Si vacancy near the SiO2/Si0.75Ge0.25(110) interface (Si0.75Ge0.25 strained to Si), at a depth of 6.7 Å in the Si0.75Ge0.25 from interface 1, with 2 Ge + 2 Si as nearest neighbors by r2SCAN meta-GGA (remark: one site in one model; the same calculation in HSE06 missed its lab check) -> U_eff (q = +1) 0.10 eV, U_eff (q = 0) 0.68 eV, U_eff (q = -1) 0.31 eV, U_eff (q = -2) 0.40 eV, U_eff (q = -3) 0.23 eV
H at an interstitial site near the interface between the WSe2 monolayer and its amorphous HfO2 overlayer, 0.3 Å from interface 1 on the monolayer WSe2 side, q = +1: bonded to 1 O, q = -1: bonded to 1 Hf by r2SCAN+rVV10 (remark: one site in one model; the same calculation in HSE06 missed its lab check) -> U_eff (q = 0) -2.83 eV
O_i near the o-Hf0.5Zr0.5O2(100)/a-SiO2 interface, 5.6 Å into the orthorhombic Hf0.5Zr0.5O2 from interface 2, bonded to 2 Hf + 1 O at charge 0, bonded to 2 Hf + 1 Zr at charge -2 by TASK (remark: one site in one model; the same calculation in HSE06 missed its lab check) -> U_eff (q = -1) -0.89 eV
an O vacancy near the interface of amorphous Al2O3 on ZnO(11-20), 5.3 Å into the amorphous Al2O3 from interface 1, at a site bonded to 3 Al by HISS (remark: one site in one model; includes a wider rearrangement of the stack; not converged with the cell's size; a lower structure may be missing; the same calculation in HSE06 missed its lab check) -> U_eff (q = +1) -1.83 eV
O-site N near the a-HfO2/a-In3GaZn2O8 interface, layer: amorphous HfO2, distance from interface 1: 0.5 Å, bonded atoms: 2 Hf + 1 In + 1 Zn by TASK (remark: one site in one model; includes a wider rearrangement of the stack; not converged with the cell's size; the same calculation in HSE06 missed its lab check) -> U_eff (q = +4) 0.11 eV, U_eff (q = +3) -0.97 eV, U_eff (q = +2) 1.12 eV, U_eff (q = +1) -0.31 eV
one C atom replacing Si in the vicinity of the SiO2/4H-SiC(11-20) interface, distance to interface 2 = 0.6 Å, in a-SiO2, nearest neighbors 1 × C, 3 × O by r2SCAN meta-GGA (remark: one site in one model; the same calculation in HSE06 missed its lab check) -> U_eff (q = +1) -0.17 eV
C_i near the Al2O3/4H-SiC(0001) interface, 5.4 Å into 4H-SiC from interface 2, C face (000-1) of 4H-SiC against Al2O3, bonded to 1 C + 2 Si at charge +2 and to 4 Si at charge -2 by HSE06 hybrid DFT (remark: one site in one model; its depth differs with its charge; this method missed its lab check) -> U_eff (q = +1) 0.74 eV, U_eff (q = 0) 1.04 eV
interstitial H atom near the interface of HfO2 with GaN(0001), in a-HfO2, 1.0 Å from interface 1 with the Ga face (0001) of GaN, relaxed with 1 O bond(s) at charge +1 and 2 Hf bond(s) at charge -1 by HISS (remark: one site in one model; the H stays a proton, with its electrons on the stack's own atoms; not converged with the cell's size; the same calculation in HSE06 missed its lab check) -> U_eff (q = 0) -2.75 eV
interstitial H near the interface of pseudomorphic In0.5Ga0.5As on InP(001), 3.1 Å into the In0.5Ga0.5As from interface 1, bonded to 1 As at charge +1, bonded to 1 Ga at charge -1 by r2SCAN meta-GGA (remark: one site in one model; its depth differs with its charge; the same calculation in HSE06 missed its lab check) -> U_eff (q = 0) -0.54 eV
N on O's site near the interface of SiO2 on the polar faces of GaN, 5.8 Å into the amorphous SiO2 from interface 1, the Ga face, (0001), of GaN against SiO2, at a site bonded to 2 Si by r2SCAN meta-GGA (remark: one site in one model; the same calculation in HSE06 missed its lab check) -> U_eff (q = 0) 2.19 eV
interstitial O atom near the interface of Al2SiO5 with GaN(0001), 4.6 Å into a-Al2SiO5, interface 2 = N-face (000-1) GaN in contact with Al2SiO5, 2 Al + 1 O bonding in the 0 charge state, 2 Al bonding in the -2 charge state by TASK (remark: one site in one model; includes a wider rearrangement of the stack; the defect moves or rebonds away from this site; its depth differs with its charge; the same calculation in HSE06 missed its lab check) -> U_eff (q = -1) -0.39 eV
interstitial H near the interface of HfO2 on Ge(001), 0.2 Å into the amorphous HfO2 from interface 1, the upper (001) face of Ge against HfO2, bonded to 1 O at charge +1, bonded to 1 O at charge -1 by HISS (remark: one site in one model; includes a wider rearrangement of the stack; the H stays a proton, with its electrons on the stack's own atoms; not converged with the cell's size; the same calculation in HSE06 missed its lab check) -> U_eff (q = 0) -0.63 eV
Zn on Si's site near the interface of amorphous SiO2 on amorphous InGaZnO4, 2.1 Å into the amorphous SiO2 from interface 2, at a site bonded to 4 O by HISS (remark: one site in one model; includes a wider rearrangement of the stack; involves a charge at which the stack's own anions bond to each other; not converged with the cell's size; the same calculation in HSE06 missed its lab check) -> U_eff (q = 0) 2.94 eV, U_eff (q = -1) -0.18 eV
interstitial O near the interface of amorphous HfO2 on amorphous InGaZn4O7, 0.5 Å into the amorphous InGaZn4O7 from interface 1, bonded to 1 Ga + 1 In + 2 Zn at charge 0, bonded to 1 Ga + 1 In + 2 Zn at charge -2 by TASK (remark: one site in one model; includes a wider rearrangement of the stack; the defect moves or rebonds away from this site; the same calculation in HSE06 missed its lab check) -> U_eff (q = -1) -0.14 eV
oxygen vacancy near the interface of silicon (001) with HfSiO4, interface 2 (bottom Si(001) face against a-HfSiO4), d = 2.9 Å into the HfSiO4, site bonded to 3 Hf atoms by HSE06 hybrid DFT (remark: one site in one model; includes a wider rearrangement of the stack; the carrier is trapped on other atoms nearby; not converged with the cell's size; a lower structure may be missing; this method missed its lab check) -> U_eff (q = +1) -1.25 eV
Hf-site C near the a-HfO2/a-SiO2 interface, site in the amorphous SiO2 film, 0.1 Å off interface 2, CN = 7 (O) by TASK (remark: one site in one model; includes a wider rearrangement of the stack; not converged with the cell's size; the same calculation in HSE06 missed its lab check) -> U_eff (q = 0) 4.43 eV, U_eff (q = -1) -2.25 eV, U_eff (q = -2) 2.79 eV, U_eff (q = -3) -1.17 eV